Within SevenNet-0 (machine-learned potential), Ti2Ru2Co2ZnAl [P-4m2] is found to have an elastic constant C44 of 66.80 GPa, a Poisson's ratio (Hill average) of 0.375, a longitudinal speed of sound in a polycrystal of 5.905 km/s, a transverse speed of sound in a polycrystal of 2.641 km/s and an elastic Debye temperature of 373.8 K.

Within r2SCAN, In3BN2P2 [P3m1] (-2.4% biaxial strain in the (0001) plane) is found to have a density of states within about 0.2 eV of the Fermi level of 0.100 states/eV per atom, an energy relative to the unstrained cell of 13.13 meV/atom and a mean in-plane stress, positive in tension of -5.080 GPa.

SrMn2O8 [P-3m1] was studied in PET-OMat-S+D3(BJ) (machine-learned potential), where its volume equals 16 Å³/atom.

C18H14N2S4 [P2_1/c] (+0.5% biaxial strain in the (100) plane) was studied in rVV10 (remark: doubtful), where its electron effective mass equals 2.90 m_e.